Computed values

Br–Pt pair (neutral atoms, isolated), pair energy minus the sum of the isolated-atom energies, lowest state found
functional: scalar-relativistic Hartree-Fock
remark: not checked against measurements; lacks spin-orbit coupling, which matters here
interaction energy (1.1 Å apart): 139.9 eV
interaction energy (1.2 Å apart): 87.77 eV
interaction energy (1.3 Å apart): 55.27 eV
interaction energy (1.4 Å apart): 34.64 eV
interaction energy (1.5 Å apart): 21.37 eV
interaction energy (1.6 Å apart): 12.78 eV

In-Ga-O in the amorphous phase (In:Ga at. ratio 3:1), O atom (bonded to 4 In; 2.55 Å from the defect) at interstitial H (charge -1; as a hydroxyl; nearest metals In at 2.6 Å, Ga at 2.6 Å, In at 2.8 Å, In at 2.8 Å and In at 3.1 Å)
functional: DFT-r2SCAN
remark: not checked against measurements; a learned potential made the glass; it may ionize in a larger cell; metals trap two of the electrons, and in HSE06 such forms are almost never as stable as charge +1; includes a lasting rearrangement of the glass; without the cell's charged background, about 0.2 eV higher per unit of positive charge; with the core hole its sign may differ
initial-state O 1s binding-energy shift (relative to its element's mean in the defect-free film): -0.45 eV
initial-state O 1s binding-energy shift (relative to the same atom without the defect): 0.21 eV

the gas-phase dissociative ionization e⁻ + BF2(OH) → BF(OH) + F⁺ + 2 e⁻
functional: r2SCAN-D4//ωB97X-D3(BJ)
remark: not checked against measurements
thermochemical threshold energy at 0 K: 24.60 eV

Si, interstitial gold, global-minimum configuration found for each charge state
functional: DFT-r2SCAN
lowest principal value of the elastic dipole (positive if it expands the crystal) (charge +1, Fermi level at the valence band top): 9.1 eV
middle principal value of the elastic dipole (positive if it expands the crystal) (charge +1, Fermi level at the valence band top): 12.4 eV
highest principal value of the elastic dipole (positive if it expands the crystal) (charge +1, Fermi level at the valence band top): 12.4 eV

wurtzite ZnO with 25% Ca on the cation sublattice, (0001) thin film under -1% biaxial strain, one quasirandom Zn$_{36}$Ca$_{12}$O$_{48}$ supercell
functional: DFT-r2SCAN
remark: not checked against measurements
static permittivity perpendicular to c (at fixed strain): 8.29
static permittivity along c (at fixed strain): 9.87

reaction SiHCH3* → CH3* + SiH* on Si/Ti-terminated C54-TiSi2(131) (axes a < b < c)
functional: optB88-vdW//rev-vdW-DF2
remark: the same calculation in rev-vdW-DF2 missed its lab check
activation barrier from the adsorbed reactant: 0.76 eV

AlN, vacancy on the aluminum sublattice next to an iron-for-aluminum substitution, ground-state configuration along the migration path
functional: DFT-HSE06
remark: a rival form or path lies close; not checked against measurements
relaxation volume (charge -3, Fermi level at the valence band top): 9.8 Å³
relaxation volume (charge -3, Fermi level at the conduction band bottom): -11.2 Å³

W(110) (clean surface), bis(cyclopentadienyl)ruthenium adsorbed, 10 Pa gas pressure, 1.13 nm² cell
functional: transition-state theory on rev-vdW-DF2//r2SCAN+rVV10
remark: this method missed its lab check on desorption; crowded by its periodic images; the adsorbed molecule has a nearly broken bond
log10 of the equilibrium fractional coverage by the intact molecule, ignoring reactions (250 °C): 0.0

gaseous CFBr3⁺, doublet, rearranged, cation of: tribromofluoromethane
functional: ωB97X-D3(BJ)
C-F distance: 1.306 Å
shortest C-Br distance: 1.865 Å

β-Si3N4(0001) with 6.0 NH2 and 6.0 NH per nm², etch step (*N)2(*NH)ZrF + HF(g) + H2O(g) → (*N)2ZrF2···*NH2 + H2O(g) (HF adding across the Zr-N back bond (to *NH), with H2O as the proton's relay; Zr in place of the reacting Si atom; the site also has a dative bond to *NH), 1.50 nm² cell
functional: r2SCAN+rVV10
highest occupied level of the slab (before the step, relative to vacuum): -4.55 eV
lowest unoccupied level of the slab (before the step, relative to vacuum): -0.72 eV
highest occupied level of the slab (after the step, with any gaseous product gone, relative to vacuum): -4.74 eV
lowest unoccupied level of the slab (after the step, with any gaseous product gone, relative to vacuum): -0.93 eV

second transition state in the aqueous cleavage of the Si-Si bond of Si(OSiH3)3-SiH3 (a cluster model of silicon under its native oxide) by OH⁻, 3 further explicit waters, etchant at 1 mol/L, associative path; at this point: Si-Si breaks
functional: ωB97M-V/SMD//B3LYP-D4
Si-Si Wiberg bond order (bond to the leaving group): 0.32
intrinsic atomic orbital charge on the central Si: 1.80 e
intrinsic atomic orbital charge on the leaving Si: -0.17 e

Nb$_2$B$_3$ (Cmcm)
functional: r2SCAN with spin–orbit coupling + Boltzmann transport
remark: the same calculation in r2SCAN missed its lab check
phonon-limited resistivity at 373 K (along a): 16.5 μΩ cm
phonon-limited resistivity at 373 K (along b): 22.9 μΩ cm
phonon-limited resistivity at 373 K (along c): 12.3 μΩ cm
phonon-limited resistivity at 373 K (averaged over directions): 16.2 μΩ cm

anatase TiO2 (I41/amd), Cu on Ti's site, charge -1, spin 1, about D2d symmetry, nucleus: O with 2 Ti at 1.88 to 1.94 Å and 1 Cu at 1.96 Å, 1.96 Å from the atom with the most spin, mean of 4 alike
functional: r2SCAN on HSE06 geometries
quadrupole coupling eQVzz/h of ¹⁷O: -3.40 MHz
net spin on the atom (in its Voronoi cell): 0.123 electrons

GaN (P63mc) at a doping level of 2.7×10²¹ cm⁻³ (6.25% substitution of Ga by Si), periodically repeated neutral dopants, lattice constants fixed at the undoped r2SCAN values, no SOC
functional: DFT-r2SCAN
remark: not checked against measurements
number of free electrons per dopant: 1

amorphous SiO2 with 4.1 OH per nm², carrying the product of O-H* + Ru(C6H6)(chd) → O-Ru(C6H6)(chd·H)*, reaction Ru(C6H6)(chd·H)* + H2 → RuH(C6H6)(chd·H)* + H* (with that H on an atom that held the fragment, and then RuC12H16 leaves to the gas), simulation cell cross-section 1.45 nm²
functional: rev-vdW-DF2//r2SCAN+rVV10
remark: not checked against measurements; a lower path may exist; one patch of a glass that a learned potential made; the precursor's own reaction is doubtful; the reference surface relaxed to a lower form; the slab has a lower form
activation barrier (from the adsorbed state): 0.84 eV
transition-state energy (relative to the separated reactants): 0.76 eV

hydroxylated α-Al$_2$O$_3$(0001) with 15.3 bridging OH/nm², reaction O-H* + O-Si(OEt)3* → (O)2Si(OEt)2* + EtOH (later ligand exchange; following O-H* + Si(OEt)4 → O-Si(OEt)3* + EtOH; the grafted Si is bonded to one O of the surface), periodic surface cell, 1.37 nm²
functional: RPBE//r2SCAN+rVV10
remark: not checked against measurements
reaction energy (to the separated products): 0.23 eV
reaction energy (to the separated products, at the best site found): 0.17 eV
reaction energy (to the adsorbed products, before desorption): 0.24 eV
desorption energy of the gaseous product: -0.02 eV

the aqueous equilibrium [Cu(C3H4N2)(H2O)5]²⁺ ⇌ [Cu(C3H4N2)(OH)(H2O)3]⁺ + H2O + H⁺, ligand, in any protonation state: pyrazole
functional: ωB97M-V/SMD//B3LYP-D4 with 12 explicit outer waters
remark: this method missed its lab check; the method's mean absolute error on like measurements is 1.6 log units
pKa at 25 °C: 5.2
standard Gibbs energy of reaction at 25 °C: 29.9 kJ/mol

SiC (F$\bar{4}$3m), primary C recoil, 22.6 eV PKA bonded to 4 Si, 184-atom supercell, 0 K, recoil along [1 0.08 0.09], 55° from the direction to a bonded neighbor, impact parameter 0.5 Å relative to the C atom 4.3 Å ahead, single trajectory
functional: PBEsol on r2SCAN geometries
remark: not checked against measurements
energy stored in the relaxed damage: 10.70 eV

NbBe$_{12}$ (I4/mmm), cell and coordinates from the r²SCAN meta-GGA
functional: r2SCAN with spin–orbit coupling
mean Fermi velocity: 7.20 ×10⁵ m/s

the reaction MoF6* → MoF5* + F* on Mo(110) precovered with 5.3 NH per nm², 1.12 nm² cell
functional: RPBE//rev-vdW-DF2
remark: the layer rearranges into a higher form than its reference, and a lower one may exist; any barrier to entering the layer is left out; DFT didn't follow the whole path; the saddle is mainly another motion than the bond's breaking
energy of the transition state relative to the gas-phase reactant: -1.45 eV

Pd$_8$Al$_{21}$ (I4$_1$/a)
functional: rev-vdW-DF2
volume: 15.8 Å³ per atom

N vacancy near the Si$_3$N$_4$/GaN interface, polar faces of GaN, depth 1.5 Å in a-Si$_3$N$_4$ from interface 1 with the Ga face (0001) of GaN, site with 1 Ga and 2 Si neighbours
functional: DFT-HSE06
remark: one site in one model; the defect moves or rebonds away from this site; this method missed its lab check
transition level above valence band of GaN (+1/-1): 2.30 eV
transition level below conduction band of GaN (+1/-1): 0.91 eV
transition level above valence band of amorphous Si3N4 (+1/-1): 1.82 eV
transition level below conduction band of amorphous Si3N4 (+1/-1): 2.63 eV

the reaction CHCOH* → CCOH* + H* on Cu(111)
functional: rev-vdW-DF2
remark: not checked against measurements
reaction energy (each species adsorbed separately): 0.85 eV

C14 Laves phase CsNa$_2$ (P6$_3$/mmc), cell and coordinates from the r²SCAN meta-GGA
functional: DFT-r2SCAN
ballistic conductance per area (across the (0001) plane): 0.170 ×10¹⁵ S/m²
ballistic conductance per area (across the (10-10) plane): 0.202 ×10¹⁵ S/m²
ballistic conductance per area (across the (11-20) plane): 0.202 ×10¹⁵ S/m²
ballistic conductance per area (across the (10-11) plane): 0.216 ×10¹⁵ S/m²